Σ9(11 11 -1)/(-1-11)[1-10] asymmetric tilt GB in fcc Cu; DFT (r2SCAN) (remark: this method missed its lab check); grain boundary energy 0.877 J/m^2; area-normalized excess volume 0.27 angstrom
WSi2 (I4/mmm, #139), freestanding 1.19-nm-thick (101)-oriented thin film, 12 atomic layers, Si termination top and bottom, bulk-truncated d_12(Si–W) = 0.99 Å; RPBE on rescaled r2SCAN geometries (remark: not checked against measurements); energy per atom relative to the bulk crystal at 0 K 0.283 eV atom⁻¹; excess energy per unit nominal surface area at 0 K 1.97 J/m^2